We ran HSE06 on oxygen-vacancy–sulfur complex near the amorphous SiO2/amorphous InGaZnO4 interface (model no. 2) (3.2 angstroms inside the InGaZnO4 (amorphous) from interface 1) (remark: one site in one model) and found that its net spin polarization N↑ − N↓ in charge state 0 is 0.00 μB, its d_min of the S atom (bond to Ga, q = 0) is 2.253 Å and its Q(S) from IAO analysis, charge state 0 is -0.56 e.

We ran HSE06 on a dangling bond on an N atom bonded to two Al and one Ga, near Si3N4/polar-Al0.25Ga0.75N interfaces (in the Al0.25Ga0.75N, 1.0 Å away from interface 2 with Si3N4, nitrogen face (000-1)) (remark: one site in one model) and found that its net spin polarization N↑ − N↓ in charge state -1 is 0.00 μB, its d_min of the N atom (bond to Al, q = -1) is 1.801 Å and its Q(N) from IAO analysis, charge state -1 is -1.07 e.

When Se-site Br in free-standing GaSe single layer is calculated with HSE06 (remark: such sites, shapes and spins missed their lab check), the total magnetic moment (spin only) in charge state -1 is 0.0 μB, the Br–Ga bond length to the nearest neighbor (q = -1) is 2.42 Å and the net atomic charge of Br from Bader analysis, charge state -1 is -0.58 e.

When O-deficient site (V_O) with added N close to the a-HfO2/a-InGa3Zn2O8 interface (0.1 angstroms inside the HfO2 (amorphous) from interface 2) is calculated with HSE06 (remark: one site in one model), the net spin polarization N↑ − N↓ in charge state +1 is 0.00 μB, the d_min of the N atom (bond to O, q = +1) is 1.479 Å and the Q(N) from IAO analysis, charge state +1 is -0.78 e.